## inverse perovskite Ba3GeO in #62
r2SCAN+rVV10 results
bulk modulus: 42 GPa

## ordered Hg0.75Cd0.25Te in #215, temperature: 300
Boltzmann equation in PBEsol results
remark: without scattering by electrons
mean lattice thermal conductivity at 300 K by the Boltzmann equation in PBEsol: 1.29 W/(m K)
lattice thermal conductivity in its worst direction at 300 K by the Boltzmann equation in PBEsol: 1.29 W/(m K)
ratio of the best direction's lattice thermal conductivity to the worst's at 300 K by the Boltzmann equation in PBEsol: 1.00

## cubic BaSnO3 in Pm-3m
r2SCAN results
bulk modulus: 159 GPa
lab value: bulk modulus 146 GPa (cubic, ceramic)

## LaNiSi2 in Cmcm
phonons alone in r2SCAN, at 300 K results
mean free path of electrons at 300 K: 6.9 nm
phonon-limited resistivity at 300 K: 23.59 μΩ cm

## HfZnAl2 in #123, (2 1 2) surface
r2SCAN results
work function: 4.2 eV

## Sr3Ga2O6 in #166
HSE06 results
theoretical band gap: 4.4 eV

## Cd4TeSeS2 in #82
HSE06 results
theoretical least direct gap: 1.68 eV
theoretical band gap with spin-orbit coupling: 1.55 eV

## Pu4C2Cl5 in #71
r2SCAN results
largest atomic moment: 4.72 μB
magnetisation: 0.51 T
size of the spin polarisation at Fermi level: 85 %
lead of parallel spins over the best other order: -20 meV per magnetic atom